Simulation summary

1. K3Ti2O4F3 (Fmm2): HSE06 calculated minimum direct band gap 4.42 eV
2. NaNbMoO6 (R3): r2SCAN calculated Kane energy EP of the lowest direct interband transition 0.02 eV